{"compound": "GaV3O8", "space_group": "Cm", "method": "r²SCAN+U", "theoretical VBM–CBM gap [eV]": 0.66}